crystal & system & method & remark & Ga 1s XPS binding energy shift (initial-state approximation) referenced to the mean of all Ga sites in the defect-free film [eV] & Ga 1s binding energy shift in the initial-state approximation, relative to the same atom without the defect [eV] \\
\hline
amorphous InGaZnO4 & Ga atom (bonded to 4 O; 3.97 Å from the defect) at an O vacancy (charge +2; the missing O was bonded to 3 In and 1 Ga; nearest metals Ga at 2.1 Å, In at 2.3 Å, In at 2.4 Å, In at 2.5 Å and Zn at 3.1 Å) & r²SCAN & not checked against measurements; a learned potential made the glass; includes a lasting rearrangement of the glass; without the cell's charged background, about 0.2 eV higher per unit of positive charge; with the core hole its sign may differ & -0.18 & 0.29 \\